First-principles data

| Formula | Symmetry | System | Theory | Remark | Result | observed |
|---|---|---|---|---|---|---|
| pristine Ru(0001) | - | inhibitor layer of ethanethiol (bound by EtSH → C2H5S* + ½ H2), 1.57 nm² supercell, coverage of 0.6 molecules/nm² | r2SCAN+rVV10 | - | fraction of the surface covered by the molecules' van der Waals spheres 0.12; diameter of the widest opening 10.4 Å; mean height of the molecules' top atoms above the surface 4.9 Å | - |
| wurtzite GaN | P63mc | Y on Ga's site, neutral, 1e20 defects/cm³, averaged over directions | PBEsol (partly with r2SCAN force constants) + T-matrix and Boltzmann transport | the same calculation in r2SCAN missed its lab check; from a small supercell, whose images affect the defect strongly | lattice thermal conductivity at 300 K (free paths limited by boundaries to 20 nm) 17.1 W/(m K); lattice thermal conductivity at 300 K (free paths limited by boundaries to 100 nm) 39.4 W/(m K); lattice thermal conductivity at 300 K (free paths limited by boundaries to 1000 nm) 73.1 W/(m K) | - |
| gaseous Os(OH)⁻ | - | anion of: hydroxoosmium | ωB97M-V//ωB97X-D3(BJ) | - | ground-state spin multiplicity 5 | - |
| quartz (silica) | #154 | C<sub>Si</sub>-Sn<sub>Si</sub> complex, charge 0, C1 symmetry, local vibrational mode: the 5th highest of 5, mostly of atoms other than the defect's C, in a phonon gap | r2SCAN | its lab check passed, but had no case like this; the structure may be metastable in r2SCAN; may lie within the host's longitudinal optical band | harmonic wavenumber 886 cm-1; harmonic wavenumber (¹³C in place of ¹²C at the defect's C) 884 cm-1 | - |
| clean TiN(100) vs. a-Al<sub>2</sub>O<sub>3</sub> with 7.2 OH/nm² | - | initial uptake of bis(tert-butylimido)bis(dimethylamido)molybdenum with no inhibitor, precursor pressure at the surface 10 Pa | transition-state theory on rev-vdW-DF2//r2SCAN+rVV10 (no better than guessing on published processes) | this method missed its lab check on sticking probabilities; first steps on ideal surfaces, not a film's selectivity; one patch of a glass that a learned potential made; the slab has a lower form; this approach missed its lab check on selectivity; uptake on TiN(100) may be too high | log10 of the uptake rate on TiN(100) over that on Al2O3 (150 °C) 0.2 | - |
| alpha-quartz germanium dioxide | - | point defect P<sub>Ge</sub>, for atomic reservoirs at Δμ(P) = 0 eV and Δμ(Ge) = 0 eV, zero being the pure element | r2SCAN with HSE06 band edges | not checked against measurements | formation energy with Fermi level at valence band top (charge +1) -5.19 eV; formation energy with Fermi level at valence band top (charge -1) 5.96 eV; formation energy with Fermi level in mid gap -2.45 eV | - |
| shorted thin-film capacitor of wurtzite-structured Al<sub>0.67</sub>Sc<sub>0.33</sub>N(0001) with Ti-terminated TiN(111) as top and bottom electrodes | - | 8 cation planes thick, ordered alloy with zigzag chains of the rarer cation, rock-salt TiN strained to fit the film, abrupt single-domain model, with 1 N added for each outermost cation at its top interface, polarized toward the top interface | PBEsol with a finer k-mesh on r2SCAN+rVV10 geometries | not checked against measurements; the electrode is strained by up to 5.6%; includes any change in the interface's reconstruction | energy change from the stoichiometric interface (relative to N2 at 0 K, uncorrected) -2.46 eV per N added | - |
| gas-phase H-loss channel [SnH<sub>2</sub>(SiH<sub>3</sub>)]⁺ → [SnH(SiH<sub>3</sub>)]⁺ (isomerized) + H | - | - | ωB97M-V//ωB97X-D3(BJ) | not checked against measurements | dissociation energy at 0 K 2.35 eV | - |
| h-boron nitride | - | point defect V<sub>N</sub>, at the measured lattice, charge +1, atom: B with 2 N at 1.41 to 1.42 Å, 1.5 Å from the defect | PBEsol ΔSCF on r2SCAN geometries | such values missed their lab check, which had only other elements | core-level B 1s binding-energy shift (relative to the perfect crystal) 1.55 eV | - |
| hexagonal wurtzite GaN having Zn on 18.8% of its cation sites and compensating vacancies on 6.25% of its N sites | - | unstressed, disorder represented by a single Ga<sub>39</sub>Zn<sub>9</sub>N<sub>45</sub> quasirandom cell | r2SCAN+rVV10 | this method missed its lab check | optical permittivity perpendicular to c 5.92; optical permittivity along c 6.11 | - |
| amorphous InGaZnO_x (In/Ga/Zn molar ratio 2/2/1) | - | In atom (bonded to 5 O at 2.06 to 2.20 Å) (the higher in coupling of 2 such), sample 5, generated by quenching, no defect introduced | HSE06 on r2SCAN geometries | such values missed their lab check, which had only other elements; a learned potential made the glass | quadrupole coupling C_Q of ¹¹⁵In 173 MHz | - |
| [NbO(H<sub>3</sub>SiO<sub>4</sub>)(OH)<sub>2</sub>(H<sub>2</sub>O)<sub>2</sub>] in aqueous solution | - | octahedral, singlet, ligand bound by 1 O, protonated at O ×3; ligand, in any protonation state: silicate | ωB97M-V/SMD//B3LYP-D4 with 12 explicit outer waters | - | total intrinsic atomic orbital charge on the outer waters 0.27 e | - |
| clean AlN(10-10) | - | surface Al atom (bonded to 3 N, and to P of the adsorbate; level with the adsorbate-free surface's top heavy atom) beside intact adsorbed PH3, surface concentration Γ = 1.08 nm⁻² | HSE06 ΔSCF on r2SCAN+rVV10 geometries | its lab check passed, but had no case like this; its calibration, in a metal, may not carry over | core-level Al 2p3/2 binding energy (from the vacuum level of the adsorbate-free surface, calibrated to one measured line) 77.85 eV | - |
| reaction MoCp2* + H* → Mo(Cp)* + CpH* on Mo(110) | - | - | RPBE//rev-vdW-DF2 | the saddle is only one stage's, and another may be higher; DFT didn't follow the whole path | activation barrier from the separately adsorbed reactants 1.45 eV | - |
| 4H-SiC | P63mc | interstitial W, 4H polytype, charge +1, spin 1/2, about C3v symmetry, nucleus: Si with 4 C at 1.88 to 1.89 Å, 3.67 Å from the atom with the most spin, mean of 3 alike | HSE06 | - | net spin on the atom (in its Voronoi cell) 0.006 electrons; net s spin on the atom (in its PAW sphere) 0.002 electrons; net p spin on the atom (in its PAW sphere) 0.003 electrons | - |
| dissociation of adsorbed BHCl into adsorbed BCl and H on Rh(211) | - | - | r2SCAN+rVV10//rev-vdW-DF2 | not checked against measurements; the slab's lower magnetic state isn't used | reaction energy (each species adsorbed separately) -0.47 eV | - |
| V_O defect in the interface region of a-HfO<sub>2</sub> on a-Al<sub>2</sub>O<sub>3</sub> | - | 5.5 Å into the amorphous HfO2 from interface 1, total charge +2, reaction: H in the O vacancy + H on a nearby anion → the vacancy + H2 | HSE06 + transition-state theory with a kT/h prefactor | one path at one site in one model; not checked against measurements | log10 of the zero-point-corrected reverse rate per second (at 125 °C) 10.2; log10 of the zero-point-corrected reverse rate per second (at 400 °C) 11.6 | - |
| the gas-phase reaction SiH3(NiPr2) → SiH3(NHiPr) + propene | - | - | PBE0-D3(BJ) | - | magnitude of the transition state's imaginary frequency 1250 cm-1; C-H distance in the transition state (breaking bond) 1.666 Å; N-C distance in the transition state (breaking bond) 1.687 Å; N-H distance in the transition state (forming bond) 1.152 Å | - |
| elementary reaction TaNF<sub>3</sub>* + H* → TaNF<sub>2</sub>* + HF* on ε-TaN(10-11) with N termination | - | - | harmonic transition-state theory on r2SCAN+rVV10//rev-vdW-DF2 | the same calculation in rev-vdW-DF2 missed its lab check on barriers; freeing the products takes more than this barrier; probably too high; only an estimate, as no saddle converged; a reactant or product has no intact minimum | log10 of the forward rate constant in s⁻¹ (200 °C, per site at unit coverages) -13.4; log10 of the forward rate constant in s⁻¹ (300 °C, per site at unit coverages) -8.5; log10 of the forward rate constant in s⁻¹ (400 °C, per site at unit coverages) -5.1 | - |
| InGaZnO<sub>4</sub> in the amorphous phase | - | Ga atom (bonded to 4 O; 2.93 Å from the defect) at an O vacancy holding two H (charge 0; as two H on metals; the missing O was bonded to 2 In and 1 Ga; nearest metals In at 2.0 Å, Ga at 2.0 Å, In at 2.9 Å, Ga at 3.6 Å and Ga at 3.9 Å) | HSE06 on r2SCAN geometries | such values missed their lab check; a learned potential made the glass; includes a lasting rearrangement of the glass | quadrupole coupling C_Q of ⁷¹Ga -10.5 MHz | - |
| zinc-blende aluminum phosphide | - | point defect Sn<sub>P</sub>, charge state -1, free-carrier scattering neglected, defect concentration 1 × 10²⁰ cm⁻³ | r2SCAN + T-matrix and Boltzmann transport | this method missed its lab check on dopants that give free carriers | lattice thermal conductivity at 300 K (with only the defect's mass change) 47.7 W/(m K) | - |
| pair of neutral Ni and Cu atoms in vacuum | - | most stable electronic state found, E = 0 for the dissociated atoms | scalar-relativistic Hartree-Fock | not checked against measurements | interaction energy (2 Å apart) 1.356 eV | - |
| Ce-substituted Pca2₁ ZrO<sub>2</sub>, 6.25% of cation sites | - | (111) film with ε<sub>xx</sub> = ε<sub>yy</sub> = -1% in the film plane, one quasirandom Zr<sub>30</sub>Ce<sub>2</sub>O<sub>64</sub> supercell, monodomain, index 1 for the long axis, index 3 for the polarization direction relative to fluorite | r2SCAN+rVV10 | not checked against measurements | elastic constant C11 387 GPa; elastic constant C22 389 GPa; elastic constant C33 371 GPa; elastic constant C23 133 GPa; elastic constant C13 123 GPa; elastic constant C12 160 GPa | - |
| diamond cubic silicon | - | point defect Hf<sub>i</sub>, total magnetic moment 3 μB for q = +1 and 2 μB for q = 0 | r2SCAN | the spin is unsure; this method missed its lab check | transition level above valence band (+1/0) 0.57 eV; transition level below conduction band (+1/0) 0.20 eV | Si (Fd-3m): defect level below the conduction band 0.4 eV (single crystal, for Hf, donor, interstitial, DLTS) |
| Zr<sub>2</sub>Ga<sub>3</sub> | #43 | r2SCAN-relaxed structure, c < a < b | r2SCAN + spin-orbit coupling + Boltzmann transport with a constant mean free path | not checked against measurements | transverse orbital magnetoresistance Δρ/ρ (averaged over three axes, with field times mean free path at 100 T nm) 1.2 %; transverse orbital magnetoresistance Δρ/ρ (averaged over three axes, with field times mean free path at 1000 T nm) 36 %; longitudinal orbital magnetoresistance Δρ/ρ (averaged over three axes, with field times mean free path at 100 T nm) 0.45 %; longitudinal orbital magnetoresistance Δρ/ρ (averaged over three axes, with field times mean free path at 1000 T nm) 13 % | - |
| non-crystalline SiCN hydrogenated to 39 at.% H (cell formula Si<sub>36</sub>N<sub>22</sub>C<sub>28</sub>H<sub>54</sub>) | - | reaction Si-N + HF → Si-F + H-N of one molecule with one Si-N bond, one site chosen for a low-lying TS, bond length 1.76 Å, attacked Si neighbors: 1 H + 1 N + 2 C, leaving N neighbors: 3 Si, angles to the bond: 106°, 117° | rev-vdW-DF2 on r2SCAN+rVV10 geometries | barely checked against measurements; the glass is a bond-switching model; probably about 0.2 eV too low, to judge by coupled cluster on molecules; the highest of 2 saddles | transition-state energy (relative to the free gas and the empty glass) -0.22 eV; activation barrier (from the molecule's lowest state beside the bond) 0.21 eV | - |
| α-alumina | - | point defect As<sub>Al</sub>, charge state 0 | r2SCAN | - | Bader charge of O (mean over 3 atoms 2.0 Å from the defect's centre) -1.54 e; Bader charge of O (mean over 3 atoms 2.1 Å from the defect's centre) -1.56 e; Bader charge of Al (one atom 2.8 Å from the defect's centre) 2.51 e; Bader charge of Al (mean over 3 atoms 2.9 Å from the defect's centre) 2.51 e; Bader charge of O (mean over 3 atoms 3.2 Å from the defect's centre) -1.67 e; Bader charge of Al (mean over 2 atoms 3.2 Å from the defect's centre) 2.51 e | - |
| gaseous ZnH(NEtMe) | - | name: (ethylmethylamido)hydridozinc | r2SCAN-D4//ωB97X-D3(BJ) | not checked against measurements | vertical ionization energy 7.47 eV; adiabatic ionization energy 7.29 eV | - |
| Hf<sub>2</sub>Si<sub>2</sub>O<sub>5</sub>N<sub>2</sub> glass | - | reaction Si-N + HF → Si-F + H-N of one molecule with one Si-N bond, at one 1.68 Å bond picked as typical, with the attacked Si bonded to 3 O and 1 N, and the leaving N to 2 Si and 1 Hf at angles of 117° and 121° to the bond, before the molecule comes | r2SCAN+rVV10 | a learned potential made the glass | Bader charge of the attacked Si 3.20 e; Bader charge of the leaving N -2.16 e | - |
| clean CuO(111) | - | ligand transfer O* + NbF5 → O-NbF4* + F*, which hands F to a top Cu atom (originally bonded to 3 O), 1.39 nm² slab cell | transition-state theory on HSE06-D3(BJ)//r2SCAN+rVV10 | not checked against measurements; a higher saddle may lie on the way; r2SCAN+rVV10 distorts this crystal's cell | log10 of the rate constant of crossing the barrier in s⁻¹ (from the adsorbed state, 150 °C) 7.5; log10 of the rate constant of crossing the barrier in s⁻¹ (from the adsorbed state, 250 °C) 8.4; log10 of the rate constant of crossing the barrier in s⁻¹ (from the adsorbed state, 350 °C) 9.0 | - |
| dissociation of adsorbed CH<sub>3</sub>CHCH<sub>2</sub> into adsorbed CH<sub>3</sub>CHCH and H on Cu(111) | - | - | r2SCAN+rVV10//rev-vdW-DF2 | the same calculation in rev-vdW-DF2 missed its lab check | activation barrier from the adsorbed reactant 1.28 eV; energy of the transition state relative to the gas-phase reactant 0.61 eV | - |
| P21/c Hf<sub>0.5</sub>Zr<sub>0.5</sub>O<sub>2</sub> with 6.25% of the cations replaced by Mg, charge-balanced by O vacancies at 3.12% site concentration | - | epitaxial constraint: polar phase (111), biaxial strain 0%, orientation of lowest energy for this phase, 1 SQS, Hf<sub>15</sub>Zr<sub>15</sub>Mg<sub>2</sub>O<sub>62</sub> | r2SCAN | not checked against measurements; the monoclinic phase is strongly distorted | shortest edge of the pseudocubic cell 5.082 Å; middle edge of the pseudocubic cell 5.174 Å; longest edge of the pseudocubic cell 5.376 Å | - |